Formula, Symmetry, Case, Functional, Result
GaAl3P2Sb2, No. 38, -3% [001] uniaxial strain, r²SCAN, "orientationally averaged effective hole mass (harmonic average) 0.243 m_0; elastic strain energy 5.180 meV/atom; uniaxial stress (+ tensile, − compressive) -2.180 GPa"
In3GaTeS3, Pm, -, r²SCAN, a 4.883 Å; unit-cell parameter b 4.002 Å; c-axis length 10.69 Å; density 5.072 g/cm3; mean distance to the closest neighbouring atom 2.515 Å; conventional unit cell angle β 90.81 deg